Calculated properties

formula & space group & case & functional & result \\
\hline
LiCd2GaS4 & I-42m & - & HSE06 & calculated minimum vertical gap between the valence and conduction bands 3.07 eV \\
(114)-oriented Zr3ZnGa3 surface & Cmcm & - & r²SCAN & E_surf 1.60 J/m2 \\
Ti3Ge2 & P4/mbm & - & r²SCAN & calculated density 6.00 g/cm3; signed distance to the hull of all other phases (positive above) 45 meV per atom; cohesive energy 5.06 eV/atom; density of states at the Fermi level 0.66 per eV per atom \\
(11-3)-oriented Ni5B2 surface & C2/c & NM calculation & PBEsol & E_surf 2.80 J/m2 \\
Tl3Mo15Se19 & P2_1/m & - & r²SCAN & magnetic moment per atom 0.00 μB/atom \\
Zn24PaV15O64 & Cm & - & r²SCAN & calculated density 5.10 g/cm3; signed distance to the hull of all other phases (positive above) 19 meV per atom; cohesive energy 5.00 eV/atom \\
Mg24Zn7CrTe32 & P-42m & - & HSE06 & calculated band gap E_g 1.65 eV \\
ZnNi3B4O10 & P1 & V_O⁰ defect & r2SCAN+U & vacancy-induced change in total magnetic moment 0.00 μ_B \\
Ni2VTe3 & P2_1/m & - & r²SCAN & enthalpy of formation -0.36 eV/atom \\
Cu2InBS4 & I-4 & - & DD-r2SCANH with spin-orbit coupling & E_g^dir − E_g (DD-r2SCANH) 0.00 eV \\
MnGe2Se4 & C2/m & - & r2SCAN+U+rVV10 & magnetic moment per atom 0.00 μB/atom \\
sulvanite Cu3VS4 & P-43m & temperature: 300, doping: 20 & r²SCAN & complexity factor (p-type, 10²⁰ carriers/cm³, 300 K) 4.0; p-type PF_max (300 K, τ = 10 fs) 16.8 μW/(cm K²); doping-optimized p-type power factor along the most favorable axis at 300 K for a 10 fs scattering time 16.8 μW/(cm K²); thermoelectric power factor (PF) anisotropy ratio, best/worst axis, with hole doping optimised for the best axis (T = 300 K) 1.0 \\